Crystal & System & Functional & Remark & Result \\
\hline
O-deficient site (V_O) with added S close to the a-HfO$_{2}$/a-In$_{2}$O$_{3}$ interface & depth in a-HfO$_{2}$ = 1.0 Å, relative to interface 1 & hybrid DFT (HSE06) & one site in one model; a lower structure may be missing; includes a wider rearrangement of the stack; its depth differs with its charge; not checked against measurements & passivation energy referenced to crystalline orthorhombic S$_{8}$, negative when exothermic, with E$_{F}$ at mid-gap of amorphous In$_{2}$O$_{3}$ -1.11 eV; passivation reaction energy using H$_{2}$S as the source and giving off H$_{2}$ (negative for exothermic), with E$_{F}$ at mid-gap of amorphous In$_{2}$O$_{3}$ -0.69 eV \\
O-vacancy center plus extra S in the near-interface region of the HfO$_{2}$/Si(001) structure & depth 0.3 Å into a-HfO$_{2}$ above interface 1, the upper Si(001) face & hybrid DFT (HSE06) & one site in one model; the defect moves or rebonds away from this site; a nearby site is lower; includes a wider rearrangement of the stack; not checked against measurements & passivation reaction energy (negative if exothermic) exchanging atoms with orthorhombic S8 (Fermi level at mid-gap of Si) -1.79 eV; passivation reaction energy (negative if exothermic) from H$_{2}$S, releasing H$_{2}$, Fermi level at mid-gap of Si -1.37 eV \\